Computed values

Compound  System  Functional  Remark  Reaction barrier measured from the adsorbed reactant [eV]
the reaction MoO2Br2* → MoOBr2* + O* on Mo(110) precovered with 7.1 NH per nm²  1.12 nm² cell  rev-vdW-DF2  this method missed its lab check on clean surfaces' barriers; the layer rearranges into a higher form than its reference, and a lower one may exist; the layer has a lower arrangement that the search missed; the search may have missed a lower arrangement of the layer  0.44